Calculated properties

compound; system; method; remark; result
bixbyite scandium oxide; substitutional Ge on the Sc site, Wyckoff 8a site, 6-fold coordinated by O, mean neighbour distance 2.12 Å; r2SCAN; -; "Q_Bader(Ge), q = +1 2.51 e; Q_Bader(Ge), q = -1 1.35 e"
silicon (Si); defect pair of the N interstitial and the C interstitial, charge 0, spin 1/2, about Cs symmetry, nucleus: Si with 1 C at 1.79 Å and 3 Si at 2.33 to 2.39 Å, 1.79 Å from the atom with the most spin; DD-PBE0 on HSE06 geometries; the isotropic part lacks core polarization; "Fermi-contact hyperfine coupling a for silicon-29 24.0 MHz; b(²⁹Si) (A∥ = a + 2b) 1.00 MHz"
amorphous In-Ga-Zn-O (In:Ga:Zn = 4:1:1); O atom (bonded to 4 In at 2.07 to 2.38 Å), quenched structure 4, no defects; r²SCAN with semicore states; "such values missed their lab check; a learned potential made the glass"; ¹⁷O QCC (C_Q) -2.89 MHz
isolated neutral Ti–Ag atom pair; positive sign corresponds to δ+ on Ag, lowest electronic state obtained; scalar-relativistic r²SCAN; -; "dipole moment with the atoms 0.6 Å apart -3.76 D; dipole moment with the atoms 0.7 Å apart -2.95 D; dipole moment with the atoms 0.8 Å apart -2.91 D; dipole moment with the atoms 0.9 Å apart -3.33 D; dipole moment with the atoms 1 Å apart -3.85 D; dipole moment with the atoms 1.1 Å apart -4.21 D"